First-principles data

Q: What does r²SCAN on r²SCAN+rVV10 geometries give for a C atom (bonded to 2 H, O and C; one of 5 alike) of intact adsorbed Ta(OEt)5 on α-cristobalite SiO2(101) with 4.9 single silanols per nm² (coverage 0.61 per nm²)?
A: The Bader charge of C (ground state) is 0.48 e, the Bader charge of C (with the core hole, counting its charge) is -0.54 e, the adsorbate's gain of Bader electrons with the core hole (which overstates the charge transfer) is 0.06 and the range of the initial-state C 1s shifts over the like atoms (highest less lowest) is 0.42 eV.

Q: What does r²SCAN on r²SCAN+rVV10 geometries give for a C atom (in C4H12N2Ti; bonded to 3 H and N; one of 4 alike) of the adsorbed product of the step Ti(NMe2)3* → Ti(NMe2)2* + NMe2* (earlier: Ti(NMe2)4 dissociates at its bond to NMe2) on adsorbate-free Ru(0001) (at a coverage of 0.99/nm²) (remark: the product may have lower forms)?
A: The Bader charge of C (ground state) is 0.30 e, the Bader charge of C (with the core hole, counting its charge) is -0.80 e, the adsorbate's gain of Bader electrons with the core hole (which overstates the charge transfer) is 0.63 and the range of the initial-state C 1s shifts over the like atoms (highest less lowest) is 0.23 eV.